First-principles data

Crystal & Symmetry & System & Functional & Remark & Result \\
\hline
WC & P-6m2 & free-standing 0.73 nm thick (11-20) film, 5 atomic layers, 300 K, current along [1-100] & PBEsol on rescaled r2SCAN geometries & not checked against measurements; functionals differ widely on its moments & ballistic conductance per unit width at E − EF = -0.2 eV 3.01 G₀/nm; ballistic conductance per unit width at E − EF = -0.1 eV 2.62 G₀/nm; ballistic conductance per unit width at E − EF = +0.1 eV 3.60 G₀/nm; ballistic conductance per unit width at E − EF = +0.2 eV 4.19 G₀/nm \\
hydroxylated m-HfO2(001) with 7.6 bridging OH/nm² & - & band of the Hf-Cl stretch of Cl bonded to two Hf (mixed with the skeletal bend at Hf bonded to Cl and six O; one mode per cell) at the reacting site after the step O-H* + HfCl4 → O-HfCl3* + HCl, simulation cell of 1.1 nm² & rev-vdW-DF2 & not checked against measurements; the product may have lower forms; less sure, as it couples to atoms that were held & integrated IR absorption intensity per cell, polarised along the surface normal 8.5 km/mol \\
Zr(NEtMe)4 adsorbed on fluorinated monoclinic ZrO2(-111), with 18.0 F per nm² & - & molecular adsorbate, areal density 0.75 nm⁻² & r2SCAN+rVV10 & the surface is metastable, as it has a lower form; a bond of the surface opens & surface preparation energy (distortion to the adsorption geometry) 2.67 eV; adsorbate preparation energy 1.78 eV; interaction energy of adsorbate and substrate frozen in their adsorbed geometries -6.53 eV; dispersion component of the adsorption energy from the nonlocal correlation functional -0.77 eV \\
monoclinic P21/c Hf0.5Zr0.5O2 doped with 6.25% Ti on the cation sites & - & Hf15Zr15Ti2O64 SQS supercell, one configuration, matched to the polar phase's (111) plane at +3% biaxial strain, own lowest-energy orientation & r2SCAN+rVV10 & not checked against measurements & min(apc, bpc, cpc) 4.961 Å; length of the middle pseudocubic axis 5.133 Å; maximum pseudocubic lattice parameter 5.320 Å \\
clean Si(001)-2×1 & - & reaction Si2H6(g) → Si2H5* + H* (dissociative adsorption) at facing atoms of two dimer rows (bare Si and bare Si), 2.36 nm² cell & r2SCAN+rVV10 & not checked against measurements; a state with two lone dangling bonds may have a lower, spin-polarized form & reaction energy relative to the separated reactants -2.36 eV \\
the reaction cyclo[CH(SiI3)CHCHCHCH]* → cyclo[CH(SiI2)CHCHCHCH]* + I* on Si-terminated IrSi(011) (axes b < a < c) & - & - & rev-vdW-DF2 & this method missed its lab check & activation barrier relative to the adsorbed reactant 0.62 eV; transition-state energy referenced to the vapor-phase reactant -1.34 eV \\
gaseous SnH3(OiPr)⁻ & - & doublet, anion of: trihydrido(isopropoxo)tin & ωB97X-D3(BJ) & - & distance from the Sn centre to the nearest ligand H atom 1.744 Å; maximum centre-to-ligand Sn–H distance 1.853 Å; Sn–O interatomic distance 2.169 Å; smallest hydrogen–tin–hydrogen angle 97 degrees; largest angle subtended at Sn by two H atoms 104 degrees; θ_min(H–Sn–O) 90 degrees \\
4H-SiC (P63mc) with In on 6.25% of the C sites (3.0×10²¹ cm⁻³) & - & periodic array of neutral dopants, site beside 4 Si (hexagonal), at the undoped r2SCAN lattice, site symmetry 3m, no spin-orbit coupling & r²SCAN & not checked against measurements; another form is close in energy, and other methods may prefer it & calculated mean energy of the In p level in the gap (above the valence band edge) 1.96 eV; calculated bottom of the In p level in the gap (above the valence band edge) 1.31 eV; calculated top of the In p level in the gap (above the valence band edge) 2.57 eV; electron filling of the indium p level in the bandgap 83 %; share on In of the In p level in the gap 33 % \\
dehydrated amorphous SiO2 surface exposing strained silicon atoms and bearing 1.4 free OH groups per square nanometer & - & C atom (in C5H13AlO; bonded to H, O and 2 C) of reacted AlMe2(OiPr) (inserted into a surface Si-O bond), adsorption density 0.69 nm⁻² & HSE06 ΔSCF on r2SCAN+rVV10 geometries & its lab check passed, but had no case like this; one small patch, and a learned potential made the glass; the surface is metastable, as it has a lower form; other products may be lower & C 1s XPS binding energy referred to the vacuum level of the surface before adsorption and calibrated to a single measured peak 293.32 eV \\
Si-C bond-breaking step in the wet etch of Si(OH)3-CH3 (low-k organosilicate glass cluster model) by aqueous F⁻ with NH4⁺ & - & 3 extra explicit H2O, [preassociated etchant] = 1 M, associative mechanism & PBE0-D3(BJ)/SMD//B3LYP-D4 & this method missed its lab check & Gibbs free energy barrier at 25 °C (largest rise from the reactants or any preceding minimum) 161.6 kJ mol⁻¹; log₁₀(k_TST/s⁻¹) per bond (25 °C, [preassociated etchant] = 1 M) -15.5 \\
bixbyite In2O3 & - & Cu interstitial (Cu_i) & DD-RSH-CAM & a lower state may be missing; this method missed its lab check & lower end of the stable charge-state range 0.00 e \\
fcc Ir(111)/hcp Ti(0001)/fcc Ir(111) junction with 4 atomic layers of Ti & - & written from the bottom layer up, lattice-matched with 16:13:16 surface cells, strains up to 1.8%, close-packed rows misoriented by 14° at the lower interface and 14° at the upper, upper lead a twin of the lower & PBEsol+SOC + Landauer transport & the same calculation in r2SCAN missed its lab check on sharp joins of pure metals; an idealized interface & specific resistance (resistance × area) 2.28 fΩ m²; mean electron reflection probability 80.9 %; Landauer conductance per unit area 0.3541 ×10¹⁵ S/m² \\
gas-phase dissociative ionization e⁻ + Ga(NEt2) → Ga + NEt2⁺ (rearranged) + 2 e⁻ & - & - & PBE0-D3(BJ)//ωB97X-D3(BJ) & not checked against measurements & thermochemical threshold at 0 K 8.15 eV \\
amorphous ternary oxide containing indium and zinc in a mole ratio of 1 to 3 & - & Zn atom (bonded to 4 O; 3.52 Å from the defect) at an O vacancy (charge +2; the missing O was bonded to 2 In and 2 Zn; nearest metals In at 2.1 Å, Zn at 2.6 Å, Zn at 2.6 Å, In at 2.7 Å and Zn at 3.2 Å) & HSE06 on r2SCAN geometries & such values missed their lab check; a learned potential made the glass; includes a lasting rearrangement of the glass & ⁶⁷Zn NMR quadrupolar coupling parameter C_Q -9.2 MHz \\
gas-phase dissociative electron attachment e⁻ + GaH2(OiPr) → GaH(OiPr)⁻ + H & - & - & PBE0-D3(BJ)//ωB97X-D3(BJ) & not checked against measurements & thermochemical threshold at 0 K 1.72 eV \\
amorphous Si3N4 with 4.3 F and 4.3 NH per nm² & - & etch step (*N)3SiF + H2O(g) → (*N)2SiF(OH) + *NH (H2O breaking the Si-N back bond), at the Si that starts bonded to F at 1.58, N at 1.73, N at 1.77 and N at 1.80 Å, whose 1.80 Å bond breaks, 1.16 nm² cell & RPBE//r2SCAN+rVV10 & r2SCAN+rVV10 missed its lab check on barriers; a higher saddle may lie on the way; its edge-sharing tetrahedra may be unusually reactive; one patch of a glass that a learned potential made; one site of one small amorphous model; the surface is metastable, as it has a lower form & activation barrier relative to the adsorbed reactants 1.02 eV; transition-state energy relative to the separated reactants 0.82 eV; reverse barrier 1.96 eV \\
bare (100) face of TiN & - & reaction RuO4 → RuO3* + O* at a full inhibitor layer of pivalic acid (bound by tBuCOOH → C5H9O2* + ½ H2; 3.9 per nm²), supercell area of 1.78 nm² & r2SCAN+rVV10 & not checked against measurements; the reference layer relaxed to a lower form & E(adsorbed products) − E(separated reactants) -3.58 eV \\
(0001) face of AlN with three quarters of its outermost aluminum atoms bound to NH2 and the remainder to NH3 & - & C atom (bonded to 3 H and Ga; one of 3 alike) of intact adsorbed GaMe3, adsorption density 1.00 nm⁻² & r2SCAN on r2SCAN+rVV10 geometries & the slab has an unscreened polarization field & ground-state Bader charge of C -0.38 e; q_Bader(C) with the core hole (hole charge included) -1.21 e; gain in QTAIM electron population of the adsorbate due to the core hole (exaggerates the charge transfer) 0.11; peak-to-peak variation of the initial-state carbon 1s shift among like atoms 0.15 eV \\
isolated Ir atom on a suspended pristine 1T-ZrS2 monolayer & - & adsorption minimum, periodically repeated 48-atom sheet & HSE06+rVV10 on r2SCAN+rVV10 geometries & - & highest occupied level relative to vacuum on the atom side -6.26 eV; LUMO energy referenced to vacuum at the atom-bearing face -5.28 eV \\
otherwise H-covered Si(001) with a (2×1) reconstruction & - & reaction Ge2H6(g) → GeH3* + GeH3* (dissociative adsorption; GeH3 goes to the Si atom and GeH3 to the C atom) at the two atoms of one dimer (bare Si and bare C), surface supercell of 2.36 nm² & HSE06-D3(BJ)//r2SCAN+rVV10 & not checked against measurements & adsorption energy before reaction (negative if bound) -0.60 eV; reaction energy at the most stable site found, from separated reactants to product -2.59 eV \\
single substitutional Mg impurity in the surface plane of Al(111) & - & - & RPBE on rescaled rev-vdW-DF2 geometries & the same calculation in rev-vdW-DF2 missed its lab check on pure metals & E_sub (Mg replacing Al, solid Mg and Al as references) -0.16 eV; energy change on moving the impurity to this site from an equivalent site 4.7 Å below the surface -0.29 eV \\
I substituting for one Cu atom at a depth of 3.7 Å in Cu(110) & - & - & BEEF-vdW on rescaled rev-vdW-DF2 geometries & the same calculation in rev-vdW-DF2 missed its lab check on pure metals & substitutional formation energy E_f (μ_I from gaseous HI minus 1/2 H2, μ_Cu from bulk solid Cu) 2.42 eV \\
gas-phase dissociation CH2FCH=CH2 → C2H3 + CH2F & - & parent molecule: 3-fluoropropene & PBE0-D3(BJ)//ωB97X-D3(BJ) & not checked against measurements & ΔE_diss(0 K) 4.22 eV \\
Al3Ni5 & Cmmm & Ni-on-Al antisite (NiAl), Wyckoff multiplicity 4, site symmetry m2m, a < b & r2SCAN + dilute-defect thermodynamics & not checked against measurements & apparent defect formation energy at 300 °C, stoichiometric composition 1.00 eV; apparent defect formation energy at 300 °C, 0.2 at.% excess Al 1.44 eV; apparent defect formation energy at 300 °C, 0.2 at.% excess Ni 0.57 eV \\